{"compound": "Ti2AsPSe8", "space_group": "C2/m", "method": "DFT-LDA", "remark": "doubtful: it includes the strain energy of another functional's geometry", "ΔE_mix vs. P2/m TiAsSe4 and P2/m TiPSe4 [meV atom⁻¹]": 1.974}